Calculated properties

ScCoC2 (space group Amm2) was studied in HSE06 hybrid DFT, where its bulk modulus K equals 197 GPa.
Ga5RuSc (space group P4/mmm) was studied in DFT (PBEsol), where its bulk modulus K equals 105 GPa.
AgCs2Sb (space group Cmcm) was studied in PET-OMat-S+D3(BJ) (machine-learned potential), where its bulk modulus K equals 15 GPa.
VHf3N4 (space group Pmm2) was studied in PET-OMAD-S (machine-learned potential), where its bulk modulus K equals 263 GPa.
PbAgCs2F6 (space group Fm-3m) was studied in HSE06 hybrid DFT, where its bulk modulus K equals 41 GPa.
Within PET-MAD-S 1.6+D3(BJ) (machine-learned potential), TlRhNbLi (space group F-43m) is found to have a bulk modulus K of 142 GPa.
Within DFT (PBEsol), SrPb2BaO4 (space group Cmmm) is found to have a bulk modulus K of 92 GPa.
Ag3Li2NaC6 (space group R32) was studied in DFT (PBEsol), where its bulk modulus K equals 36 GPa.
In2Ru3W (space group P4/mmm) was studied in HSE06 hybrid DFT, where its bulk modulus K equals 210 GPa.
Ti2Al (space group P63/mmc) was studied in DFT (PBEsol), where its bulk modulus K equals 122 GPa.
Within DFT (PBEsol), Ag2GeCdCl6 (space group R3) is found to have a bulk modulus K of 49 GPa.
Rh2CaP2 (space group I4/mmm) was studied in DFT (PBEsol), where its bulk modulus K equals 151 GPa.